- NiAl(110) deposited on Ca-terminated orthorhombic perovskite-structured CaTiO3(010): r2SCAN+rVV10 with HSE06 band edges electron barrier 0.440 eV
- P63/mmc Mo2GaC(10-10) on Fm-3m BaS(100): r2SCAN+rVV10 with HSE06 band edges (remark: this method failed a lab check: a barrier's change between two metals on one substrate) electron barrier 0.792 eV, hole barrier 2.27 eV
- amorphous Ge2Nb2O9/4H-SiC: r2SCAN with hybrid band edges (remark: a learned potential made the glass; this method failed a lab check: barrier for electrons) electron barrier 0.0200 eV
- monolayer antimonene contacted by Au(111): r2SCAN+rVV10 with HSE06 band edges (remark: this method failed a lab check: a barrier's change between two contacts, against spectra) electron barrier 0.771 eV, hole barrier 0.698 eV
- hexagonal NbB2(0001) on cubic InP(111)B: r2SCAN+rVV10 with HSE06 band edges (remark: this method failed a lab check: a barrier's change between two metals on one substrate) electron barrier 0.146 eV, hole barrier 1.24 eV
- R-3m PdCoO2(0001) on R3m InGaZnO4(11-20): r2SCAN+rVV10 with HSE06 band edges (remark: this method failed a lab check: a barrier's change between two metals on one substrate) electron barrier 0.279 eV, hole barrier 2.71 eV
- 1T-PtTe2(0001) on cubic ZrO2(111): r2SCAN+rVV10 with HSE06 band edges (remark: this method failed a lab check: a barrier's change between two metals on one substrate) electron barrier 1.70 eV, hole barrier 3.30 eV
- face-centered cubic Au(111) on rhombohedral Tl2O(0001): r2SCAN+rVV10 with HSE06 band edges (remark: this method failed a lab check: a barrier's change between two metals on one substrate) electron barrier -0.0982 eV, hole barrier 1.06 eV
- tetragonal HfH2(112) on cubic Sc2O3(100): r2SCAN+rVV10 with HSE06 band edges (remark: this method failed a lab check: a barrier's change between two metals on one substrate) electron barrier 0.918 eV, hole barrier 4.77 eV
- 3C-Ag(111) on rhombohedral AlF3(10-11), coincidence cell 3: r2SCAN+rVV10 with HSE06 band edges (remark: this method failed a lab check: a barrier's change between two metals on one substrate) electron barrier 1.62 eV, hole barrier 9.13 eV
- monolayer GaS on Ru(0001): r2SCAN+rVV10 with HSE06 band edges (remark: this method failed a lab check: a barrier's change between two contacts, against spectra) electron barrier 0.903 eV, hole barrier 2.37 eV
- body-centered cubic Nb(100) on monoclinic In2Ge2O7(010), coincidence cell 2: r2SCAN+rVV10 with HSE06 band edges (remark: this method failed a lab check: a barrier's change between two metals on one substrate) electron barrier 0.0566 eV, hole barrier 3.82 eV
- Fm-3m ThN(110) on Fddd BaAu2P4(001): r2SCAN+rVV10 with HSE06 band edges (remark: this method failed a lab check: a barrier's change between two metals on one substrate) electron barrier 0.567 eV, hole barrier 0.200 eV
- ZrN on InGaAs2(001): r2SCAN with HSE06 band edges (remark: this method failed a lab check: a barrier's change between two contacts on one III–V crystal; this method failed a lab check: a barrier's change between two nitrides or other such compounds on Si or Ge) electron barrier -0.101 eV, hole barrier 0.620 eV
- hexagonal Hf(0001) on cubic Si(100): r2SCAN+rVV10 with HSE06 band edges (remark: this method failed a lab check: a barrier's change between two metals on one substrate) electron barrier 0.545 eV, hole barrier 0.571 eV [experiment: Hf on Si: Schottky barrier for electrons = 0.58 eV (300 K), Schottky barrier for holes = 0.9 eV (p-type)]
- face-centered cubic Pd(100) on cubic CdSe(100): r2SCAN+rVV10 with HSE06 band edges (remark: this method failed a lab check: a barrier's change between two metals on one substrate) electron barrier 0.513 eV, hole barrier 0.877 eV [experiment: Pd on CdSe: Schottky barrier for electrons = 0.42 eV (n-type)]
- Pm-3m LaMg(110) on F-43m ZnS(110): r2SCAN+rVV10 with HSE06 band edges (remark: this method failed a lab check: a barrier's change between two metals on one substrate) electron barrier 0.975 eV, hole barrier 2.43 eV
- α-Ti3SiC2(0001) on cubic InP(111)B: r2SCAN+rVV10 with HSE06 band edges (remark: this method failed a lab check: a barrier's change between two metals on one substrate) electron barrier 0.154 eV, hole barrier 1.23 eV
- delafossite PtCoO2(01-12) on cubic ZrO2(111): r2SCAN+rVV10 with HSE06 band edges (remark: this method failed a lab check: a barrier's change between two metals on one substrate) electron barrier 1.99 eV, hole barrier 3.00 eV
- P21/m TaS3(10-1) on Fd-3m Si(111): r2SCAN+rVV10 with HSE06 band edges (remark: this method failed a lab check: a barrier's change between two metals on one substrate) electron barrier 0.136 eV, hole barrier 0.980 eV
- monolayer HfS2 contacted by Y(0001): r2SCAN+rVV10 with HSE06 band edges (remark: the sheet didn't stay whole; this method failed a lab check: a barrier's change between two contacts, against spectra) electron barrier 0.314 eV, hole barrier 1.74 eV
- TiAl(101) on LaOBr(001) (matlockite structure): r2SCAN+rVV10 with HSE06 band edges electron barrier 1.26 eV
- Pm-3m ZrIr3(100) on Pm-3m LaAlO3(100), fit 3: r2SCAN+rVV10 with HSE06 band edges (remark: this method failed a lab check: a barrier's change between two metals on one substrate) electron barrier 0.729 eV, hole barrier 4.14 eV
- rhombohedral Ti5Al2C3(0001) on orthorhombic GeAsSe(001): r2SCAN+rVV10 with HSE06 band edges (remark: this method failed a lab check: a barrier's change between two metals on one substrate) electron barrier 1.20 eV, hole barrier 1.07 eV
- Fm-3m Pt(111) on Fddd Ag2SO4(001): r2SCAN+rVV10 with HSE06 band edges (remark: this method failed a lab check: a barrier's change between two metals on one substrate) electron barrier 1.78 eV, hole barrier 1.38 eV
- Cu(111) on HfO2(101) (tetragonal zirconia structure): r2SCAN+rVV10 with HSE06 band edges electron barrier 2.35 eV
- rhombohedral Sb(01-15) on triclinic Mg2V2O7(001): r2SCAN+rVV10 with HSE06 band edges (remark: this method failed a lab check: a barrier's change between two metals on one substrate) electron barrier 0.555 eV, hole barrier 3.67 eV
- P4/mmm NbRu(111) on P31c Si3N4(10-10): r2SCAN+rVV10 with HSE06 band edges (remark: this method failed a lab check: a barrier's change between two metals on one substrate) electron barrier 3.63 eV, hole barrier 2.52 eV
- tetragonal NbTe4(100) on hexagonal MoS2(0001), coincidence cell 2: r2SCAN+rVV10 with HSE06 band edges (remark: this method failed a lab check: a barrier's change between two metals on one substrate) electron barrier 0.721 eV, hole barrier 0.726 eV
- BaGe6 on Si(001): r2SCAN with HSE06 band edges electron barrier 0.588 eV, hole barrier 0.531 eV
- CsCl-type YAg(100) on orthorhombic LaOS(110): r2SCAN+rVV10 with HSE06 band edges (remark: this method failed a lab check: a barrier's change between two metals on one substrate) electron barrier 0.687 eV, hole barrier 1.83 eV
- Fm-3m Al(100) on I41/amd ThCl4(101): r2SCAN+rVV10 with HSE06 band edges (remark: this method failed a lab check: a barrier's change between two metals on one substrate) electron barrier 1.11 eV, hole barrier 3.96 eV